orthorhombic HfO2 (hafnium(IV) oxide) [#18], N-for-O substitution (site 3 of 3), 6.25% N
functional: DFT-PBEsol
total spin moment per cell: 1 Bohr magnetons
max. atomic spin moment ms: 0.512 Bohr magnetons

CsHClF [Ima2], S substituting for Cl, 1 in 8
functional: DFT (LDA)
total spin moment per cell: 1 Bohr magnetons
max. atomic spin moment ms: 0.850 Bohr magnetons

SiO2 [P1], P substituting for O (site 6 of 8), 1 in 16
functional: DFT (r2SCAN)
total spin moment per cell: 1 Bohr magnetons
max. atomic spin moment ms: 0.383 Bohr magnetons

Sr2ZrSnO6 [I4/m], N substituting for O (6-fold site), 8.33% N
functional: DFT (r2SCAN)
total spin moment per cell: 1.001 Bohr magnetons
max. atomic spin moment ms: 0.553 Bohr magnetons